{"compound": "Ti2Se3Te", "space_group": "P3m1, no. 156", "system": "(0001) biaxial strain, ε = +1%", "method": "LAK", "total density of states (TDOS) at E_F [states/eV per atom]": 0.356}
{"compound": "gallium nitride (GaN)", "space_group": "P-6m2, no. 187", "method": "PBE", "total density of states (TDOS) at E_F [states/eV per atom]": 0.277, "mean Fermi speed [10⁵ m/s]": 4.961, "energy difference ΔE with respect to the wurtzite phase [meV per atom]": 946.9}
{"compound": "magnesium copper oxide MgCuO2", "space_group": "R-3m, no. 166", "method": "r²SCAN", "total density of states (TDOS) at E_F [states/eV per atom]": 1.009, "mean Fermi speed [10⁵ m/s]": 1.162, "degree of spin polarisation around E_F [%]": -100, "largest local magnetic moment (spin contribution) [μB]": 0.657}
{"compound": "rocksalt titanium carbide", "system": "(111) biaxial strain, ε = +2%", "method": "PBE", "total density of states (TDOS) at E_F [states/eV per atom]": 0.159, "strain energy E_s [meV per atom]": 12.98, "half-trace of the in-plane stress tensor (compression negative) [GPa]": 9.940}
{"compound": "SRO (SrRuO3)", "space_group": "Cmcm, no. 63", "method": "LDA", "remark": "doubtful: the k-mesh, or the interpolation on it, may be too coarse", "total density of states (TDOS) at E_F [states/eV per atom]": 0.448}
{"compound": "MgP2TiSe6", "space_group": "C2, no. 5", "method": "LDA", "remark": "not the ground state", "total density of states (TDOS) at E_F [states/eV per atom]": 0.599, "degree of spin polarisation around E_F [%]": 66.39, "largest local magnetic moment (spin contribution) [μB]": 0.652}
{"compound": "beryllium lead arsenide BePbAs2", "space_group": "R3m, no. 160", "system": "using the BeSnAs2 cell parameters", "method": "PBEsol", "total density of states (TDOS) at E_F [states/eV per atom]": 0.111}
{"compound": "gamma'-molybdenum monocarbide", "method": "r²SCAN", "remark": "doubtful", "total density of states (TDOS) at E_F [states/eV per atom]": 0.330}
{"compound": "strontium hafnium niobium oxide Sr2HfNbO6", "space_group": "P4/mmm, no. 123", "method": "r²SCAN", "total density of states (TDOS) at E_F [states/eV per atom]": 0.250, "isotropic shear modulus μ (Hill approximation) [GPa]": 94.61, "Young's modulus E in the Hill approximation [GPa]": 241.7, "C11 [GPa]": 373.6, "C12 [GPa]": 82.50, "C13 [GPa]": 90.03}
{"compound": "Pb2BiPO6", "space_group": "P4/mmm, no. 123", "system": "using the Pb2BiVO6 cell parameters", "method": "PBEsol", "total density of states (TDOS) at E_F [states/eV per atom]": 0.184}
{"compound": "lutetium niobium carbide LuNbC2", "space_group": "R-3m, no. 166", "method": "r²SCAN", "total density of states (TDOS) at E_F [states/eV per atom]": 0.147}
{"compound": "Ti3W3SiGe2", "space_group": "P-62m, no. 189", "method": "r²SCAN", "total density of states (TDOS) at E_F [states/eV per atom]": 0.772}
{"compound": "TiTa", "space_group": "Cmmm", "system": "-1.6% uniaxial strain along [100]", "method": "r²SCAN", "total density of states (TDOS) at E_F [states/eV per atom]": 1.650, "mean Fermi speed [10⁵ m/s]": 3.726, "strain energy E_s [meV per atom]": 1.114, "longitudinal stress in uniaxial tension (+) or compression (−) [GPa]": -1.250}
{"compound": "molybdenum iridium oxide MoIrO6", "space_group": "P4/mmm, no. 123", "system": "at 5 gigapascals", "method": "PBE", "total density of states (TDOS) at E_F [states/eV per atom]": 0.348}
{"compound": "Ni6BSn2", "space_group": "P-62m, no. 189", "method": "rVV10", "total density of states (TDOS) at E_F [states/eV per atom]": 0.490}
{"compound": "Sn4S2TeSe", "space_group": "Pm, no. 6", "system": "using the Ge4S2TeSe cell parameters", "method": "LDA", "total density of states (TDOS) at E_F [states/eV per atom]": 0.050}
{"compound": "TiNbGeSi3", "space_group": "C2, no. 5", "method": "r²SCAN", "total density of states (TDOS) at E_F [states/eV per atom]": 0.244}
{"compound": "Mg3ScAg4", "space_group": "Im-3m", "method": "MS2", "total density of states (TDOS) at E_F [states/eV per atom]": 0.569}
{"compound": "PdNiSi", "space_group": "F-43m", "method": "PW91", "total density of states (TDOS) at E_F [states/eV per atom]": 0.552, "mean Fermi speed [10⁵ m/s]": 7.259}
{"compound": "tantalum diselenide (TaSe2)", "system": "isolated sheet", "method": "PBE", "total density of states (TDOS) at E_F [states/eV per atom]": 0.651}
{"compound": "scandium niobium carbide ScNbC2", "space_group": "R-3m, no. 166", "method": "r²SCAN", "total density of states (TDOS) at E_F [states/eV per atom]": 0.134}
{"compound": "intermetallic LiAg3", "space_group": "P6_3/mmc, no. 194", "system": "(0001) biaxial strain, ε = +1%", "method": "PBEsol", "total density of states (TDOS) at E_F [states/eV per atom]": 0.316, "strain energy E_s [meV per atom]": 1.270, "half-trace of the in-plane stress tensor (compression negative) [GPa]": 1.254}
{"compound": "niobium chromium nitride Nb3CrN4", "space_group": "Imm2, no. 44", "system": "at 12 gigapascals", "method": "PBEsol", "total density of states (TDOS) at E_F [states/eV per atom]": 0.350}
{"compound": "NiAs-type PtSn", "method": "r²SCAN", "total density of states (TDOS) at E_F [states/eV per atom]": 0.345, "mean Fermi speed [10⁵ m/s]": 10.44}
{"compound": "SnReS2Se2", "space_group": "P3m1", "system": "-2% uniaxial strain along [11-20]", "method": "PBE+D3(BJ)", "total density of states (TDOS) at E_F [states/eV per atom]": 0.474, "strain energy E_s [meV per atom]": 1.349, "longitudinal stress in uniaxial tension (+) or compression (−) [GPa]": -1.402}
{"compound": "zinc tin nitride (ZnSnN2)", "space_group": "P-6m2, no. 187", "method": "PBE+D3(BJ)", "total density of states (TDOS) at E_F [states/eV per atom]": 0.285}
{"compound": "intermetallic MnCo2", "space_group": "P-3m1, no. 164", "method": "LAK", "total density of states (TDOS) at E_F [states/eV per atom]": 1.461, "mean Fermi speed [10⁵ m/s]": 3.067}
{"compound": "antimony (Sb)", "space_group": "Pm-3m, no. 221", "system": "at 0.5 gigapascals", "method": "r²SCAN", "total density of states (TDOS) at E_F [states/eV per atom]": 0.446, "mean Fermi speed [10⁵ m/s]": 16.74, "isotropic shear modulus μ (Hill approximation) [GPa]": 27.64, "Young's modulus E in the Hill approximation [GPa]": 72.78, "C11 [GPa]": 158.3, "C12 [GPa]": 20.10, "experimental value": "Sb (R-3m) at ambient pressure: Young's modulus = 77.47 GPa; Sb (trigonal, R-3m) at ambient pressure: shear modulus = 20 GPa"}
{"compound": "layered lithium nickel oxide", "space_group": "R-3m, no. 166", "method": "PBEsol", "total density of states (TDOS) at E_F [states/eV per atom]": 0.556, "mean Fermi speed [10⁵ m/s]": 1.829, "degree of spin polarisation around E_F [%]": 100, "largest local magnetic moment (spin contribution) [μB]": 0.736}
{"compound": "L12 AuCu3", "method": "LDA+SOC", "remark": "doubtful", "total density of states (TDOS) at E_F [states/eV per atom]": 0.282, "mean Fermi speed [10⁵ m/s]": 7.646}
{"compound": "lutetium monoselenide (LuSe)", "space_group": "F-43m, no. 216", "method": "BLYP", "total density of states (TDOS) at E_F [states/eV per atom]": 0.517, "mean Fermi speed [10⁵ m/s]": 5.779}
{"compound": "CSi3", "space_group": "R3m, no. 160", "method": "PBEsol", "total density of states (TDOS) at E_F [states/eV per atom]": 0.214, "mean Fermi speed [10⁵ m/s]": 8.109}